Computed values

- titanium trialuminide in I4/mmm, Ti-site Mn, element-rich limits at μ_i = μ_i(pure element) or where a vacancy formation energy reaches zero, other compounds neglected: optB86b-vdW on r2SCAN geometries (remark: not checked against measurements) solution energy (Ti-rich, Mn from bulk Mn) 1.11 eV, solution energy (Al-rich, Mn from bulk Mn) -0.49 eV
- amorphous gallium-zinc oxide (1:5 Ga:Zn), O atom (bonded to 2 Ga and 1 Zn; 2.50 Å from the defect) at interstitial H (charge -1; as a hydroxyl; nearest metals Zn at 2.4 Å, Zn at 2.4 Å, Zn at 2.4 Å, Ga at 2.9 Å and Zn at 2.9 Å): r2SCAN meta-GGA (remark: such values missed their lab check; a learned potential made the glass; metals trap two of the electrons, and in HSE06 such forms are almost never as stable as charge +1) quadrupole coupling C_Q of ¹⁷O 5.12 MHz, field-gradient asymmetry η 0.70
- threefold-coordinated Ga atom with one dangling bond and three As neighbours, near the interface between HfO2 and GaAs(110), 1.0 Å into the GaAs from interface 2, the lower (110) face of GaAs against HfO2, total charge +1, reaction: Ga-H + H on an anion → bare Ga + H2: HSE06 hybrid DFT (remark: one path at one site in one model; the reactants have a lower arrangement; not checked against measurements) forward barrier 0.09 eV, reaction energy (final less initial state) -0.41 eV
- gaseous PdCp, name: (cyclopentadienyl)palladium: r2SCAN-D4//ωB97X-D3(BJ) (remark: not checked against measurements; a structure keeps a stray imaginary mode) vertical ionization energy 6.72 eV, adiabatic ionization energy 6.71 eV, vertical electron affinity 0.82 eV, adiabatic electron affinity (the anion is rearranged) 1.36 eV
- Al7BN8 in Cm, Al-site Sb, ordered compound, not a random alloy, Wyckoff site 4b, 4 × N at d_avg = 1.90 Å: G₀W₀@r2SCAN + r2SCAN relaxation energies (remark: a charge may not be stable; the host's gap may be too narrow; not converged with the cell's size; not checked against measurements) transition level above valence band (+2/+1) 3.08 eV, transition level above valence band (+1/0) 3.11 eV
- HCOOH(a) → HCO(a) + OH(a) on Rh(111) precovered with 9.9 × 10¹⁴ CO/cm², 1.01 nm² of surface per periodic cell: optB88-vdW//rev-vdW-DF2 (remark: the same calculation in rev-vdW-DF2 missed its lab check on clean surfaces' barriers; the barrier may be too high, as the path starts above the reactants' lowest state) activation barrier from the adsorbed reactant 1.47 eV, reverse activation barrier from the separately adsorbed products 0.64 eV, energy of the transition state relative to the gas-phase reactant 0.50 eV
- (O2)_i in amorphous In–Ga–Zn–O (In:Ga:Zn = 1:2:1), at a void-edge site hosting molecular O2 (S = 1) at q = 0, neither O coordinated to a metal, E_F = E_C, O2 gas reference: HISS (remark: a learned potential made the glass; not checked against measurements, and a related check on crystals missed; without dispersion; one site in one model) formation energy (charge 0) 0.49 eV, formation energy (charge -1) -0.48 eV, formation energy (charge -2) -1.24 eV
- InGaZnO4 in the amorphous state, Ga atom (neighbours O at 1.83, 1.86, 1.88 and 1.89 Å; nearest metal Ga at 3.10 Å; 2.83 Å from the defect) at interstitial H (charge 0; as H on metal; nearest metals Zn at 1.8 Å, Ga at 2.5 Å, Ga at 2.6 Å, Ga at 2.8 Å and Zn at 2.9 Å): LAK on r2SCAN geometries (remark: a learned potential made the glass; the structure isn't a minimum in HSE06; the isotropic part lacks core polarization; this form is never the stable one in HSE06) isotropic ⁶⁹Ga hyperfine coupling -23.1 MHz, principal ⁶⁹Ga hyperfine value (smallest in size) -22.3 MHz, principal ⁶⁹Ga hyperfine value (middle in size) -22.5 MHz, principal ⁶⁹Ga hyperfine value (largest in size) -24.7 MHz
- TiN(111) slab capped by a complete O plane in place of the next N plane, with one O–H bond per three capping O atoms, C atom (bonded to H and 2 C; one of 5 alike) of intact adsorbed benzaldehyde, adsorbed at an areal density of 1.08/nm²: RPBE ΔSCF on r2SCAN+rVV10 geometries (remark: not checked against measurements; an idealized termination; a bond of the surface opens) core-level C 1s binding-energy shift (relative to C bonded to H and 2 C in gaseous benzaldehyde, 1.38 and 1.40 Å from its heavy neighbours, after adding the adsorbate-free surface's work function) -2.83 eV
- amorphous HfO2 surface bearing 6.7 OH groups per nm², reaction O-H* + HfI4 → O-HfI3* + HI at a full inhibitor layer of butanethiol (bound by BuSH + OH* → C4H9S* + H2O; 3.3 per nm²), less one molecule per cell,, cell footprint 1.19 nm²: optB88-vdW//r2SCAN+rVV10 (remark: not checked against measurements; one patch of a glass that a learned potential made; the separated products may be too high) reaction energy (from the separated reactants to the separated products) -0.62 eV
- m-ZrO2(-111) hydroxylated with 4.5 bridging OH nm⁻², reaction [C2H5O]* + Hf(NMe2)4 → NMe2* + [C2H5O]Hf(NMe2)3 (Hf(NMe2)4 = tetrakis(dimethylamido)hafnium) at a full inhibitor layer of ethanol (bound by EtOH + OH* → C2H5O* + H2O; 4.5 per nm²), supercell area 1.33 nm², p_gas = 10 Pa: transition-state theory on ωB97M-V//r2SCAN+rVV10 (remark: not checked against measurements; from a constrained structure, not a true saddle; other bonds change too; with estimated vibrations) log10 of the net rate per site in s⁻¹, ignoring competing reactions (150 °C) -14.1, log10 of the net rate per site in s⁻¹, ignoring competing reactions (250 °C) -12.9, log10 of the net rate per site in s⁻¹, ignoring competing reactions (350 °C) -12.2
- isolated neutral Zr–La atom pair, lowest electronic state found, head-on collision, vs. center-of-mass energy: scalar-relativistic LDA (remark: not checked against measurements) distance of closest approach (at 1 eV) 1.870 Å, distance of closest approach (at 3 eV) 1.814 Å, distance of closest approach (at 10 eV) 1.683 Å, distance of closest approach (at 30 eV) 1.491 Å, distance of closest approach (at 100 eV) 1.224 Å, distance of closest approach (at 300 eV) 0.963 Å